formula  symmetry  functional  remark  enthalpy of formation [eV/atom]  measured
HfTi3Pd2  P4mm  r²SCAN+rVV10  -  -0.5  -
rutile MgF2  P42/mnm  TM  doubtful: it includes the strain energy of another functional's geometry  -3.7  formation enthalpy = -264 kcal/mol (298 K)
Fe3Co5Pt  Imm2  DFT-PBEsol  -  0.0  -
sodium ozonide  Imm2  vdW-DF  doubtful: it includes the strain energy of another functional's geometry  -0.7  -
CuS2  R-3m  DFT (r2SCAN)  -  -0.2  -
CaNi2SiAs  I4mm  r²SCAN+rVV10  doubtful: it includes the strain energy of another functional's geometry  -0.7  -
Sn3Ge2SiC2  Pm  vdW-DF2  doubtful: it includes the strain energy of another functional's geometry  0.7  -
TaMo2S6  Cm  DFT-PBEsol  doubtful: it includes the strain energy of another functional's geometry  -1.0  -
MgNb2S4  Pnnm  r²SCAN+rVV10  -  -1.5  -
La2Pd2Al3GaGe2  C2  SevenNet-0 (machine-learned potential)  -  -0.7  -
Rb3Li3ZnCd2S6  F222  SOGGA11  doubtful: it includes the strain energy of another functional's geometry  -1.0  -
NbIr3AlSi  I4/mmm  GAM  -  -0.9  -
TiSb2P2  Amm2  rMS-RPBEl  -  -0.2  -
calcium metagermanate wollastonite  -  BEEF-vdW  doubtful: it includes the strain energy of another functional's geometry  -2.4  formation enthalpy = -2.6642 eV/atom (triclinic, 298 K)
SrMg2Rh2  I4/mmm  DFT (LDA)  -  -0.3  -
Au3Cu  Pmmm  vdW-DF-cx  doubtful: it includes the strain energy of another functional's geometry  0.0  Au3Cu (phase not stated): formation enthalpy = -16.1 kJ/mol (298 K)
Rh2CuAl8  C2/m  AM05  -  -0.4  -
MgHg4SeTe4  Imm2  mBEEF  doubtful: it includes the strain energy of another functional's geometry  -0.4  -
InGaSTe  P-3m1  MACE-MPA-0+D3(BJ) (machine-learned potential)  -  -0.4  -
Sc2Ta3C4  C2/m  r²SCAN+SOC  doubtful: it includes the strain energy of another functional's geometry  -0.9  -
211 MAX phase Hf2AlC  -  r²SCAN+D3(BJ)  doubtful: it includes the strain energy of another functional's geometry  -0.8  -
CaTlSbCl6  P312  mBEEF  doubtful: it includes the strain energy of another functional's geometry  -1.6  -
Ta10IrPd  P-1  rVV10  doubtful: it includes the strain energy of another functional's geometry  -0.2  -
Zr2Ir2SiGe  Pmn21  r²SCAN+rVV10  -  -1.1  -